Q: What does HSE06 give for Ca on Ga's site next to a vacancy of O in beta-Ga2O3 (C2/m) (charge +3, spin 1, on the Ga site with 4 O at a mean 1.84 Å and the O site with 3 Ga at a mean 1.91 Å, about C1 symmetry, nucleus: Ga with 4 O at 1.81 to 1.91 Å, 1.91 Å from the atom with the most spin, mean of 2 alike)?
A: The ⁶⁹Ga quadrupole coupling constant is 32.0 MHz, the electric field gradient asymmetry parameter is 0.27, the net unpaired spin inside the atomic Voronoi polyhedron is -0.007 electrons, the local s-channel spin population (PAW-sphere projection) is -0.004 electrons, the p contribution to the site's PAW-sphere spin magnetisation is -0.010 electrons and the d-projected spin magnetization within the atom's PAW sphere is 0.004 electrons.